Crystal  Space group  Case  Theory  Remark  Result
Co2AlGe2  -  (0001) thin film, about 9 Å thick (on the ordered crystal's own axes)  DFT-r2SCAN  -  work function 4.80 eV
Sb4S3SeTe2  Cm  Sn substituting for Sb (next to 6 Te), 1 in 12  r2SCAN+D3(BJ)  -  substitution energy -0.17 eV
Cs2RbScF6  -  (110) thin film, about 13 Å thick (on the ordered crystal's own axes), with Br for the outermost F  DFT-HSE06  -  ionization potential 5.53 eV
Sr3RhIn3Sn2  P31m, no. 157  neutral strontium vacancy, 27-atom cell, from the pure elements  DFT-PBEsol  -  defect formation energy 3.03 eV
BaPtIrGe2  I-4m2, no. 119  neutral germanium vacancy, 25-atom cell, from the pure elements  r2SCAN+SOC  doubtful: it includes the strain energy of another functional's geometry  defect formation energy 1.68 eV
Hf2Mo3Cr  R-3m, no. 166  -  TASK  -  density of states within about 0.4 eV of the Fermi level 0.534 states/eV per atom
paolovite (Pd2Sn)  -  (010) surface, 6.5 Å film  BLYP  -  work function 4.09 eV
LaNi3Zn2  P6/mmm  neutral La vacancy, 36-atom cell  DFT-PBEsol  -  density of states within about 0.4 eV of the Fermi level 0.519 states/eV per atom
Mg5In  R32, no. 155  (10-10) surface, 6.3 Å film  WC  -  calculated band gap 0.00 eV
Co3Si  Pm-3m, no. 221  (311) surface, 10.4 Å film  DFT-r2SCAN  doubtful: the cells may differ in a second way, such as a distortion that only some of them made, so their differences needn't come from the stated change  density of states within about 0.2 eV of the Fermi level 0.653 states/eV per atom; spin polarisation near the Fermi level -42.44 %
CaPtAl4  Cmcm, no. 63  -  MS0  doubtful: it includes the strain energy of another functional's geometry  energy of formation -0.68 eV per atom
HfZr3C2N2  Pmm2, no. 25  -  DFT-HSE06  -  density of states within about 0.4 eV of the Fermi level 0.188 states/eV per atom
RhNi4CuAl6  Amm2  neutral Cu-on-Ni antisite (site 2 of 4), 24-atom cell  DFT-HSE06  -  density of states within about 0.4 eV of the Fermi level 0.275 states/eV per atom
MgTi2C  R3m, no. 160  -  DFT-PBEsol  -  energy of formation -0.51 eV per atom
Co6Pd2Ni  C2/m, no. 12  -  PET-OMat-S (machine-learned potential)  -  elastic Debye temperature 419.2 K
ordered WS0.5Te1.5  P-3m1, no. 164  niobium-for-tungsten substitution (next to 6 Te), 25% Nb  DFT (LDA)  doubtful: the moment doesn't fit the electron count, so bands are partly filled on this k-mesh  net spin moment of the cell 0.569 μB; largest spin moment on one atom 0.207 μB